{"compound": "non-crystalline SiO₂ with 4.1 surface OH groups per square nanometer", "system": "reaction [C6H4N3]* + Ru(tmm)(CO)3 → [C6H4N3]Ru(tmm)(CO)2* + CO (Ru(tmm)(CO)3 = tricarbonyl(trimethylenemethane)ruthenium) at a full inhibitor layer of benzotriazole (bound by benzotriazole + OH* → C6H4N3* + H2O; 2.1 per nm²), 1.45 nm² slab cell, gas phase at 10 Pa", "method": "transition-state theory on optB88-vdW//r2SCAN+rVV10", "remark": "not checked against measurements; from a constrained structure, not a true saddle; one patch of a glass that a learned potential made; the separated products may be too high; the slab has a lower form; the true top may be higher; with estimated vibrations", "lg(r_net / s⁻¹) per site, competing pathways excluded, T = 150 °C": -3.8, "lg(r_net / s⁻¹) per site, competing pathways excluded, T = 250 °C": -3.4, "lg(r_net / s⁻¹) per site, competing pathways excluded, T = 350 °C": -3.1}